crystal, space group, case, theory, electron band mass [mₑ]
cubic antiperovskite Mg₃SbN, -, -, r2SCAN meta-GGA, 0.24
As1 Rh1 Te1, No. 198, -, r2SCAN+rVV10, 1.42
Mo1 Se1 Te1, No. 164, -, r2SCAN+D4, 0.67
Mg6SbPN2, P4/mmm, carriers: both, HSE06 with spin-orbit coupling where it matters, 0.29
As4 Fe1 Ga4 Se1, No. 8, -, r2SCAN+rVV10, 2.17
Au3 Li1 S2, No. 66, -, r2SCAN+rVV10, 0.33
Cd1 K1 Lu1 Po3, No. 63, -, r2SCAN+rVV10, 0.19
α-Cs3Sb2Cl9, P-3m1, -, r2SCAN+rVV10, 0.83
gallium germanium telluride, No. 164, -, r2SCAN+rVV10, 0.10
Cl1 Cu1 Se2, No. 14, -, r2SCAN+rVV10, 0.94
potassium iron disulfide, No. 15, -, r2SCAN meta-GGA, 5.11
Bi1 Cu1 I6 Li2, No. 146, -, r2SCAN+D4, 1.63
PbHfO3, Ima2, -, r2SCAN meta-GGA, 0.38
Ac2 O2 Pt1, No. 139, -, r2SCAN meta-GGA, 0.50
Cs2 O3 Pb2, No. 166, -, r2SCAN meta-GGA, 0.47
K1 Na2 Sb1, No. 225, -, r2SCAN meta-GGA, 0.14
thallous arsenate, No. 173, -, r2SCAN meta-GGA, 0.41
Ba1 S4 Sn3, No. 160, -, r2SCAN+rVV10, 0.33
strontium hafnium sulfide, No. 62, -, r2SCAN+rVV10, 0.54
Cs1 I3 V1, No. 221, -, r2SCAN+rVV10, 1.29
Ge1 O6 Sb1 Tl1, No. 149, -, r2SCAN meta-GGA, 0.18
Al1 Ba2 O6 Sb1, No. 225, -, r2SCAN meta-GGA, 0.29
P1 Rh1 S1, No. 29, -, r2SCAN meta-GGA, 0.69
LiBaP, P63/mmc, -, r2SCAN meta-GGA, 0.46
C1 I2 O1 Zr2, No. 13, -, r2SCAN+D4, 0.68
Cd3Te2I2, P-4m2, -, r2SCAN+rVV10, 0.18
ZnSiSbAs, Cc, -, r2SCAN+rVV10, 0.29
ZrTiS6, Pm, carriers: electrons, HSE06 with spin-orbit coupling where it matters, 0.79
K1 Li1 O1, No. 64, -, r2SCAN meta-GGA, 0.48
MgGa2Te4, I-4, -, r2SCAN+rVV10, 0.45
K5 Te3, No. 87, -, r2SCAN+rVV10, 0.24
Ge1 O4 Tl2 Zn1, No. 82, -, r2SCAN meta-GGA, 0.78